Simulation summary

| Formula | Space group | System | Functional | Remark | E_f [eV atom⁻¹] |
|---|---|---|---|---|---|
| La4PtPS2 | P2/m | - | GAM | doubtful: it includes the strain energy of another functional's geometry | -1.30 |
| BaAlGeF | P4/nmm | - | HSE06 | doubtful: it includes the strain energy of another functional's geometry | -1.83 |
| copper thiophosphate | I-42m | - | optB88-vdW | doubtful: it includes the strain energy of another functional's geometry | -0.37 |
| ScB3N4 | Amm2 | Imm2-ordered | RPA@r²SCAN | - | -0.89 |